DFT results

## pristine (-111) facet of m-HfO2, surface Hf atom (bonded to 6 O, and to S of the adsorbate; 1.3 Å below the adsorbate-free surface's top heavy atom) beside reacted MeSH (split into CH3S (on Hf) and H (on O)), surface coverage 0.76 nm⁻²
HSE06 ΔSCF on r²SCAN+rVV10 geometries results
remark: its lab check passed, but had no case like this; other products may be lower; less sure for a transition metal in a compound
hafnium 4f7/2 core-electron binding energy shift (ΔCEBE) from the same level in the substrate: -0.12 eV

## (-111)-oriented monoclinic ZrO2 after surface hydroxylation (4.5 × 10¹⁴ OH/cm² in bridging sites), Hf atom (in C16H41HfN4; bonded to 4 N, and to O of the surface) of reacted Hf(NEt2)4 (turned into C16H41HfN4 (with H from the slab, on O)), surface coverage 0.56 nm⁻²
PBEsol ΔSCF on r²SCAN+rVV10 geometries results
remark: not checked against measurements; other products may be lower; less sure for a transition metal in a compound
core-level Hf 4f7/2 binding-energy shift (relative to Hf bonded to 4 N in gaseous Hf(NEt2)4): -0.05 eV